Calculated properties

[r2SCAN+rVV10] ferroelectric o-phase (Pca21) Hf0.5Zr0.5O2 (001) layer between two grounded Mo (110) contacts, 8 cation planes thick, ordered alloy, bcc Mo strained to fit the film, abrupt single-domain model, polarization counted from cubic fluorite, with 1/6 O removed for each outermost cation at its top interface (remark: not checked against measurements; such voltages were far off in lab checks, mostly with the wrong sign): built-in voltage (top electron barrier minus bottom, at zero displacement field) = 0.08 V